Calculated properties

| Crystal | System | Method | Remark | Net spin on all the Au atoms [electrons] | Net spin on all the In atoms [electrons] | Net spin on all the Si atoms [electrons] |
|---|---|---|---|---|---|---|
| elemental silicon | complex formed by substitutional gold and substitutional indium (Au$_\text{Si}$–In$_\text{Si}$), 0 charge state, spin-1, near-C_3v symmetry | DD-PBE0 on HSE06 geometries | the ground state is unsure | 0.28 | 0.02 | 1.70 |